First-principles data

When a free-standing 3.11 nm thick (110) film of CuAl2 (I4/mcm) (29 atomic layers, both faces Al-terminated and cut 1.35 Å above the next Al layer, with 4.9 H atoms/nm² adsorbed in an ordered layer on the top face, 300 K, current along [001]) is calculated with RPBE on rescaled r2SCAN geometries (remark: not checked against measurements), the ballistic conductance per width is 29.6 G₀/nm, the ballistic conductance per cross-sectional area is 0.724 ×10¹⁵ S/m², the ratio to the bulk's ballistic conductance per area is 0.641, the ratio to the bulk's conductivity (at the same constant relaxation time) is 0.514 and the ratio to the clean film's ballistic conductance (along the same crystal direction) is 0.817.
We ran PBE0-D3(BJ)/SMD//B3LYP-D4 on the aqueous-phase reaction of H2O with SiF₃-SiH₂F (Si cluster model) that breaks the Si-Si bond (3 further explicit waters, in pure water, associative path) (remark: this method missed its lab check) and found that its Gibbs energy barrier at 25 °C (largest rise from the reactants or any minimum reached first) is 82.8 kJ/mol and its log10 of the Eyring rate per bond in s⁻¹ (25 °C, in pure water) is -1.7.
We ran r2SCAN+rVV10 with HSE06 band edges on Ag(Mo) in alpha-MoTe₂ (in the growth that favours it most, with chemical potentials relative to the elements of -0.12 eV for Ag and -0.92 eV for Mo) (remark: not checked against measurements) and found that its formation energy with Fermi level at valence band top (charge +1) is 2.48 eV, its formation energy with Fermi level at valence band top (charge 0) is 2.94 eV, its formation energy with Fermi level at valence band top (charge -1) is 3.65 eV, its formation energy with Fermi level at valence band top (charge -2) is 4.70 eV and its formation energy with Fermi level in mid gap is 2.94 eV.
We ran r2SCAN+rVV10//rev-vdW-DF2 on the reaction SiHCl3* → SiHCl2* + Cl* on Si-terminated MnP-type RhSi(011) (axes b < a < c) precovered with 7.6 Cl per nm² (1.58 nm² cell) (remark: the same calculation in rev-vdW-DF2 missed its lab check on clean surfaces' barriers; the layer rearranges into a higher form than its reference, and a lower one may exist) and found that its activation barrier from the adsorbed reactant is 2.17 eV and its energy of the transition state relative to the gas-phase reactant is 1.82 eV.
We ran optB88-vdW//rev-vdW-DF2 on the splitting of the adsorbed acetylacetonate complex MoO(acac) into surface-bound Mo(acac) and O species on Mo(110) (acac: acetylacetonate) (remark: the same calculation in rev-vdW-DF2 missed its lab check) and found that its activation barrier from the adsorbed reactant is 0.93 eV.
When Zn on Ga's site next to a vacancy of P in zinc-blende GaP (F-43m) (charge +1, spin 1/2, about C3v symmetry) is calculated with HSE06 hybrid DFT (remark: this charge is never the stable one), the net spin on all the Ga atoms is 0.73 electrons, the net spin on all the P atoms is 0.22 electrons and the net spin on all the Zn atoms is 0.05 electrons.
When a parallel bilayer of GaSe-type AlTe sliding from AbbA BccB to AbbA CaaC stacking (sites lettered from the bottom, anions in capitals) is calculated with DFT-LDA (remark: not checked against measurements), the energy of a shear domain wall (Frenkel-Kontorova model) is 0.696 eV/nm, the energy of a tensile domain wall (Frenkel-Kontorova model) is 1.131 eV/nm and the width of a tensile domain wall (Frenkel-Kontorova model) is 6.23 nm.
We ran DFT (PBEsol) on perovskite-type SrZrO₃ in which 1 Sr are replaced by Bi and 1 Sr by K, per 8 formula units (lowest arrangement found, stress-free, space group P1, pseudocubic axes a ≤ b ≤ c) (remark: not checked against measurements; functionals give different space groups) and found that its lattice constant a is 4.086 Å, its lattice constant b is 4.089 Å, its lattice constant c is 4.098 Å, its volume per formula unit is 68.48 Å³, its mean bond angle at the anions that join octahedra is 155.1 degrees and its largest deviation of a cell angle from 90° is 0.7 degrees.